α-quartz SiO2, P dopant on a Si site paired with a P dopant on a Si site, total magnetic moment 1 μB for q = -1 and 0 μB for q = -2, metastable configuration at q = -2
functional: DD-r2SCAN
remark: one charge is never the lowest (negative U); it has rearranged away from the named sites; such values missed their lab check
vertical photoionization energy for electron emission from charge state -2: 4.73 eV
photon energy of vertical emission on hole capture at charge -2, if radiative: 5.85 eV

diamond cubic Si (space group Fd-3m), Ge on Si's site next to interstitial C, net spin 0 μB at charge 0 and 1 μB at charge -1
functional: r²SCAN
remark: such energies were too low in their lab check
vertical photoionization energy for electron emission from charge state -1: 0.21 eV
photon energy of vertical emission on hole capture at charge -1, if radiative: 0.56 eV
vertical optical ionization energy, hole to the valence band, initial charge state 0: 0.77 eV

GaN, Sc dopant on a Ga site paired with a F dopant on a N site, total spin moment of 0 μB in the +2 charge state and 1 μB in the +1 charge state
functional: HISS
remark: one charge is never the lowest (negative U); such values missed their lab check
vertical photoionization energy for electron emission from charge state +1: 2.52 eV
photon energy of vertical emission on hole capture at charge +1, if radiative: 1.54 eV

monoclinic HfO2, Si dopant on a Hf site paired with a Si dopant on a Hf site, total spin moment of 1 μB in the -1 charge state and 0 μB in the -2 charge state
functional: HSE06
remark: one charge is never the lowest (negative U); such energies were too low in their lab check
vertical photoionization energy for electron emission from charge state -2: 2.29 eV

HfZrO4 (space group Pc), La dopant on a Zr site, total spin moment of 2 μB in the +1 charge state and 1 μB in the 0 charge state
functional: HISS
remark: the same atoms are lower as another defect; the host also self-traps holes; such values missed their lab check
vertical optical ionization energy, hole to the valence band, initial charge state +1: 2.45 eV

zinc-blende ZnS, vacancy on the S sublattice, total spin moment of 0 μB in the 0 charge state and 1 μB in the -1 charge state
functional: r²SCAN
remark: such energies were too low in their lab check
vertical photoionization energy for electron emission from charge state -1: 1.00 eV
photon energy of vertical emission on hole capture at charge -1, if radiative: 1.71 eV

monoclinic Ga2O3, vacancy on the O sublattice paired with a Li dopant on a Ga site, O site with 3 Ga neighbours at a mean 1.91 Å and Ga site with 6 O neighbours at a mean 2.00 Å, magnetic moment 1 μ_B at q = -1 and 0 μ_B at q = -2, metastable configuration at q = -2
functional: HSE06
remark: one charge is never the lowest (negative U); such energies were too low in their lab check
vertical photoionization energy for electron emission from charge state -2: 2.55 eV

tetragonal SrTiO3, Re dopant on a Ti site, total spin moment of 2 μB in the +1 charge state and 3 μB in the 0 charge state
functional: HSE06
remark: depends on the cell's size; may include a distortion of the host itself; such energies were too low in their lab check
vertical photoionization energy for electron emission from charge state 0: 1.79 eV
photon energy of vertical emission on hole capture at charge 0, if radiative: 1.56 eV
vertical optical ionization energy, hole to the valence band, initial charge state +1: 3.34 eV

monoclinic ZrO2 (space group P21/c), Mg on Zr's site, net spin 2 μB at charge +2 and 1 μB at charge +1
functional: HISS
remark: the same atoms are lower as another defect; the host also self-traps holes; such values missed their lab check
vertical optical ionization energy, hole to the valence band, initial charge state +2: 2.22 eV

AlAs, Ge dopant on an Al site, total spin moment of 0 μB in the +1 charge state and 1 μB in the 0 charge state
functional: HSE06
remark: such energies were too low in their lab check
vertical photoionization energy for electron emission from charge state 0: 0.43 eV
photon energy of vertical emission on hole capture at charge 0, if radiative: 1.65 eV
vertical optical ionization energy, hole to the valence band, initial charge state +1: 2.06 eV

bixbyite In2O3, H interstitial defect paired with a Zn dopant on an In site, 6-coordinate In site, mean In–O bond length 2.19 Å, spin-only moments 1 μB (charge +1) and 0 μB (charge 0), charge 0 in a higher-lying local minimum
functional: r²SCAN
remark: the host also self-traps holes; such energies were too low in their lab check
vertical optical ionization energy, hole to the valence band, initial charge state +1: 0.65 eV

anatase TiO2 (space group I4_1/amd), Y dopant on a Ti site, total spin moment of 2 μB in the +1 charge state and 1 μB in the 0 charge state
functional: DD-r2SCAN
remark: the same atoms are lower as another defect; the host also self-traps holes; such values missed their lab check
vertical optical ionization energy, hole to the valence band, initial charge state +1: 2.66 eV